compound, system, theory, remark, result
NH₂O⁻-induced splitting of the Si–N bond of the water-solvated silicon nitride cluster Si(NHSiH₃)₃-NH₂, "associative pathway, 3 additional explicit waters, etchant concentration 1 mol/L", ωB97M-V/SMD//B3LYP-D4, this method missed its lab check, "Gibbs energy of the third intermediate relative to the separated reactants (adduct, 25 °C) 25.3 kJ/mol; Gibbs energy of the fourth transition state relative to the separated reactants (Si-N breaks, 25 °C) 26.3 kJ/mol"
neutral hydrolysis of the Si–O bond in the Hf silicate model cluster SiF₃-OHf(OH)₃ in water, "associative mechanism, in pure water, 3 extra water molecules treated explicitly", ωB97M-V/SMD//B3LYP-D4, "this method missed its lab check; includes the metal's uptake of water; the metal may hold too few waters; forms with a further bridge, which can be much lower, were left out", "Gibbs energy of the third intermediate relative to the separated reactants (adduct, 25 °C) -35.8 kJ/mol; Gibbs energy of the fourth intermediate relative to the separated reactants (adduct, 25 °C) -25.5 kJ/mol; Gibbs energy of the fifth transition state relative to the separated reactants (Si-O breaks, 25 °C) -12.1 kJ/mol; Gibbs energy of the product complex relative to the separated reactants (25 °C) -49.9 kJ/mol"
"Si-O bond breaking by H2O, with assistance from H₃PO₄, in the water-solvated Si(OH)F₂-OSi(OH)₃ cluster model of SiO₂", "associative pathway, 3 additional explicit waters, etchant concentration 1 mol/L", LC-ωPBE-D3(BJ)/SMD//B3LYP-D4, this method missed its lab check, "Gibbs energy of the third intermediate relative to the separated reactants (adduct, 25 °C) 37.3 kJ/mol"
aqueous cleavage of the Si-N bond of SiCl(OH)2-NHSiH3 (a cluster model of nitride with leftover Cl) by F⁻ with NH4⁺, "3 additional explicit water molecules, 1 M preassociated etchant, associative pathway", r2SCAN-D4/SMD//B3LYP-D4, this method missed its lab check, "Gibbs energy of the third intermediate relative to the separated reactants (adduct, 25 °C) 6.7 kJ/mol; Gibbs energy of the fourth transition state relative to the separated reactants (Si-N breaks, 25 °C) 15.7 kJ/mol; Gibbs energy of the product complex relative to the separated reactants (25 °C) -23.8 kJ/mol"
wet-chemical scission of the zirconium silicate model compound SiF₃–OZr(OH)₃ at its Si–O linkage by F⁻ in aqueous medium, "associative pathway, 3 additional explicit waters, etchant concentration 1 mol/L", ωB97M-V/SMD//B3LYP-D4, "this method missed its lab check; includes the metal's uptake of water; the metal may hold too few waters; forms with a further bridge, which can be much lower, were left out", "Gibbs energy of the third intermediate relative to the separated reactants (adduct, 25 °C) -62.0 kJ/mol; Gibbs energy of the fourth transition state relative to the separated reactants (Si-O breaks, 25 °C) -23.3 kJ/mol; Gibbs energy of the product complex relative to the separated reactants (25 °C) -39.7 kJ/mol"
nucleophilic cleavage by F⁻ of the Si–N bond in the SiF₃-NHSiH₃ cluster model of Si3N4 in aqueous media, "associative pathway, 4 additional explicit waters, etchant concentration 1 mol/L", PBE0-D3(BJ)/SMD//B3LYP-D4, this method missed its lab check, "Gibbs energy of the third intermediate relative to the separated reactants (adduct, 25 °C) -46.4 kJ/mol; Gibbs energy of the fourth transition state relative to the separated reactants (Si-N breaks, 25 °C) -26.5 kJ/mol; Gibbs energy of the product complex relative to the separated reactants (25 °C) -46.2 kJ/mol"